LTA-type zeolite SiO2(111) surface by DFT-r2SCAN -> ionization energy 8.50 eV; vs experimental value: SiO2 (amorphous): ionisation energy 9.4 eV
ordered In0.5Ga0.5AlO3(100) surface (#15) by DFT-r2SCAN -> ionization energy 7.62 eV
ZnGaPS(11-20) surface (#160) by DFT-r2SCAN -> ionization energy 5.88 eV
Ba2CaPd3O6 (Fmmm), (010) surface by DFT-r2SCAN -> ionization energy 2.02 eV
NaSnO(AsO4) (#15), (100) surface by r²SCAN+rVV10 -> ionization energy 7.37 eV
potassium vanadium oxide (KV3O8) (#11), (001) surface by r²SCAN+rVV10 -> ionization energy 6.45 eV
Gd3NCl6(001) surface (#2) by DFT-r2SCAN -> ionization energy 7.28 eV
Mg2CdTe3 (Cc), (010) surface by r²SCAN+rVV10 -> ionization energy 6.00 eV
SbSiTe3(0001) surface (#148) by DFT-r2SCAN -> ionization energy 5.04 eV
CaCoOS(10-10) surface (#186) by r²SCAN+rVV10 -> ionization energy 4.79 eV
ScSbO4(010) surface (#15) by DFT-r2SCAN -> ionization energy 8.41 eV
barium strontium ruthenium oxide (Ba3SrRu2O9) (#15), (010) surface by r²SCAN+rVV10 -> ionization energy 2.83 eV